| formula | system | theory | remark | result |
|---|---|---|---|---|
| clean Mo(110) | Mo(CO)6 adsorbed on a full inhibitor layer of pivalic acid (bound by tBuCOOH → C5H9O* + O* + ½ H2; 2.6 per nm²), 1.54 nm² supercell | rev-vdW-DF2//r2SCAN+rVV10 | not checked against measurements | adsorption energy of the intact molecule, negative when bound -0.31 eV |
| O vacancy in amorphous Ga–Zn–O with a cation ratio Ga:Zn of 1:2 | site-averaged value | HSE06 (relaxed in HSE06) | a learned potential made the glass; not checked against measurements | minimum single-hop barrier for vacancy migration, q = +2 0.76 eV |